First-principles data

## α-cristobalite SiO₂(101) surface with 4.9 single silanol groups/nm², reaction Zr-O-H* + GaMe3 → Zr-O-GaMe2* + CH4 (next cycle's ligand exchange; following O-H* + ZrCl4 → O-ZrCl3* + HCl and then O-ZrCl3* + H2O → O-ZrCl2(OH)* + HCl and then O-ZrCl2(OH)* + H2O → O-ZrCl(OH)2* + HCl and then O-ZrCl(OH)2* + H2O → O-Zr(OH)3* + HCl; the grafted Zr is bonded to one O and one OH of the surface), calculated in a cell of 1.63 square nanometers
RPBE//r2SCAN+rVV10 results
remark: r2SCAN+rVV10 missed its lab check on barriers
ΔE‡ relative to the adsorbed reactants: 0.72 eV
transition-state energy relative to the separated reactants: 0.85 eV
ΔE‡_rev (adsorbed products → TS): 1.50 eV
overall barrier for reaction and desorption, taken as the largest uphill energy difference from any earlier to any later state: 0.85 eV